{"formula": "O8V3Zn", "sg": "Iba2, orthorhombic", "xc": "r2SCAN+U", "heat of formation [eV/atom]": -2.3}
{"formula": "HMg16NaTe31Zn15", "sg": "Cm, monoclinic", "xc": "HSEsol", "heat of formation [eV/atom]": -0.8}
{"formula": "Zn2AsBr", "sg": "Pbam", "xc": "r2SCAN+rVV10", "heat of formation [eV/atom]": -0.5}
{"formula": "Sr15Ti16SnO48", "sg": "R3", "xc": "HSE", "heat of formation [eV/atom]": -3.2}
{"formula": "Ca2NiO4", "sg": "Cmce, orthorhombic", "xc": "r²SCAN", "heat of formation [eV/atom]": -2.3}
{"formula": "Sn3Te5W", "sg": "Pc, monoclinic", "xc": "HSE06+D3", "heat of formation [eV/atom]": -0.2}
{"formula": "AgGa7Gd8O24", "sg": "P-1, triclinic", "xc": "HSE", "heat of formation [eV/atom]": -2.6}
{"formula": "palladium(II) selenide", "sg": "P42/m, tetragonal", "xc": "r²SCAN", "heat of formation [eV/atom]": -0.4}
{"formula": "AgF3Mg", "sg": "Pnma, orthorhombic", "xc": "r2SCAN+rVV10", "heat of formation [eV/atom]": -2.8}
{"formula": "Ba2BeO3", "sg": "C2/m, monoclinic", "xc": "r²SCAN", "heat of formation [eV/atom]": -2.8}
{"formula": "F5K2OSb", "sg": "P31, trigonal", "xc": "r2SCAN+rVV10", "heat of formation [eV/atom]": -2.7}
{"formula": "AlBiO3", "sg": "I4/m, tetragonal", "xc": "r²SCAN", "heat of formation [eV/atom]": -2.3}
{"formula": "CdMg4O5", "sg": "I4/m, tetragonal", "xc": "HSE", "heat of formation [eV/atom]": -2.4}
{"formula": "GeSnZr", "sg": "P4/nmm, tetragonal", "xc": "r²SCAN", "heat of formation [eV/atom]": -0.4}
{"formula": "AlAs2GaSe4Zn4", "sg": "Pmm2, orthorhombic", "xc": "r²SCAN", "heat of formation [eV/atom]": -0.7}
{"formula": "Mo6N2PtZn3", "sg": "R32, rhombohedral", "xc": "r²SCAN", "heat of formation [eV/atom]": -0.3}
{"formula": "AlInRhZr7", "sg": "P4/mmm, tetragonal", "xc": "GGA-PBEsol", "heat of formation [eV/atom]": -0.4}
{"formula": "NbRuBi", "sg": "F-43m", "xc": "HSEsol", "heat of formation [eV/atom]": -0.3}
{"formula": "BN3TaZr3", "sg": "Cmcm, orthorhombic", "xc": "r²SCAN", "heat of formation [eV/atom]": -1.7}
{"formula": "NaCaMgZrCo3Si3", "sg": "P4mm", "xc": "r2SCAN+rVV10", "heat of formation [eV/atom]": -0.5}
{"formula": "Na2Sn(SH)6", "sg": "R-3", "xc": "r2SCAN+rVV10", "heat of formation [eV/atom]": -0.5}
{"formula": "sodium arsenide", "sg": "P63/mmc, hexagonal", "xc": "r2SCAN+rVV10", "heat of formation [eV/atom]": -0.5, "experiment": "formation enthalpy = -205.02 kJ/mol (single crystal, 298.15 K)"}
{"formula": "AcHfN2", "sg": "R-3m, rhombohedral", "xc": "r²SCAN", "heat of formation [eV/atom]": -1.6}
{"formula": "Al5GeSe4", "sg": "P-3m1, trigonal", "xc": "r²SCAN", "heat of formation [eV/atom]": -0.6}